Within r²SCAN, rhombohedral Ca3Pd2Zn7 in R-3m is found to have a mean Bader charge (Ca) of 1.33 e, a mean Bader charge (Pd) of -0.76 e and a mean Bader charge (Zn) of -0.35 e.